First-principles data

aqueous [InBr2(H2O)4]⁺, octahedral, singlet by ωB97M-V/SMD//B3LYP-D4 with no outer waters => HOMO level -9.955 eV, LUMO energy level (E_LUMO, potentially a diffuse state) -0.156 eV, implicit solvation energy -428.5 kJ mol⁻¹, μ about the COM 20.84 D